DFT results

compound; space group; theory; result
trigonal Zn2KRb3F9; P-3m1; r2SCAN meta-GGA; μ_Zn 0.16 μ_B
BaEu(CN2)Br2; Cm; r2SCAN meta-GGA; μ_Eu 6.80 μ_B
LiNpCl6; R-3; r2SCAN+rVV10; "μ_Np 2.16 μ_B; μ_Cl -0.06 μ_B"
triclinic Pa4CrO10; P-1; r2SCAN meta-GGA; μ_Cr 3.24 μ_B
Pu(SeO3)2; P21/c; r2SCAN+U; μ_Pu 3.58 μ_B
cubic Cr4InCoSe8; F-43m; r2SCAN meta-GGA; "μ_Co -2.28 μ_B; μ_Cr 3.02 μ_B"
CrCoNiRh; Pmmm; r2SCAN meta-GGA; "μ_Cr 2.77 μ_B; μ_Co -1.92 μ_B; μ_Ni -0.46 μ_B; μ_Rh -0.48 μ_B"
orthorhombic Ga2MnSbO8; Cmmm; r2SCAN+U; μ_Mn 2.56 μ_B